Formula  Symmetry  Case  Theory  Remark  Result
zinc beryllium telluride (ZnBe3Te4)  I-42m, no. 121  (110) surface  r²SCAN  -  specific surface energy 0.40 J/m2
indium gallium aluminum phosphide (In3GaAl8P12)  P1, no. 1  -  r²SCAN  -  formation enthalpy -0.63 eV per atom
barium copper antimonide (BaCuSb2)  Cmcm, no. 63  -  r2SCAN+rVV10  -  formation enthalpy -0.68 eV per atom
Cu8Ag intermetallic  I4/mmm, no. 139  -  r²SCAN  -  average volume per atom 12.1 Å³ per atom
Cs8Cd7In8CrF48  P1, no. 1  -  r²SCAN  the magnetic order is undecided  magnetic moment per atom 0.06 μ_B/atom
tantalum boride (Ta3B2)  P4/mbm, no. 127  dilute Fe impurity  GGA-PBEsol  -  enthalpy of dissolution per Fe atom 0.45 eV; enthalpy of dissolution per Fe atom at saturation 0.78 eV; Fe impurity relaxation volume Ω_rel -6.3 Å³
cesium neodymium oxide (CsNdO2)  P63/mmc, no. 194  (0001) surface  r²SCAN  4f levels left out  ionization energy 2.21 eV
Cs2Sr3Cl8  C2/m  -  r²SCAN  -  formation enthalpy -2.65 eV per atom
Cu2CdSnTe2S2  Fmm2, no. 42  -  HSE  -  computed band gap 0.56 eV
strontium calcium magnesium phosphide (SrCaMgP2)  Cmc21, no. 36  -  r2SCAN+rVV10  -  average volume per atom 24.6 Å³ per atom
Sc2Rh3Zn intermetallic  P-3m1, no. 164  -  r²SCAN  -  rigidity modulus 67 GPa; elastic modulus (E) 177 GPa
Dy5Zn3 intermetallic  I4/mcm, no. 140  (213) surface  r²SCAN  perhaps lowered by a distortion  specific surface energy 1.15 J/m2